Computed values

crystal	space group	case	functional	remark	result
Pb3SnSe4	No. 31	neutral vacancy on the Se sublattice (site 3 of 3), cell size N_atoms = 32	HSE	-	calculated largest E_g near the Fermi energy 0.524 eV; calculated energy separation between the highest filled and lowest empty states 0.524 eV
Al3GaPAs2Sb	No. 1	-	GFN1-xTB (tight binding)	-	K_0 64 GPa
Y2Cu2Ga	Cmmm	-	GGA-PBEsol	-	frequency of the lowest Γ-point optical mode (negative values denote imaginary frequencies) 86.21 cm^-1
TiTaAl4	No. 63	neutral H at an interstitial site, cell size N_atoms = 36	DFT-LDA	-	density of electronic states g(E) within roughly 0.4 eV on either side of the Fermi level 0.458 states/eV per atom
Hf2NbAl	Cmcm	-	r²SCAN	-	enthalpy of formation -0.25 eV atom⁻¹
ScNbGe	I4/mmm	(001) surface, 22.2 Å film	r2SCAN+SOC	-	density of electronic states g(E) within roughly 0.2 eV on either side of the Fermi level 0.856 states/eV per atom
Zr2Co2Al	No. 71	-	SevenNet-l3i5 (machine-learned potential)	-	volume 16.2 A^3/atom
Pd3In2S2	No. 166	neutral vacancy on the S sublattice, pure-element reservoirs, 28-atom supercell	MACE-MPA-0 (machine-learned potential)	-	formation energy 1.60 eV
Y3CoTe	No. 11	(010) facet, 9.7 Å thick film	DFT-LDA	doubtful: it includes the strain energy of another functional's geometry	surface energy 1.26 J/m^2
Ir3Si	No. 140	-	OFR2	-	density of electronic states g(E) within roughly 0.4 eV on either side of the Fermi level 0.591 states/eV per atom
Zr4NiGa	No. 97	(100) facet, 10.0 Å thick film	DFT-LDA	doubtful: it includes the strain energy of another functional's geometry	surface energy 2.10 J/m^2
CaLi4AsP	P2/m	-	DFT-LDA	doubtful: it includes the strain energy of another functional's geometry	enthalpy of formation -0.92 eV atom⁻¹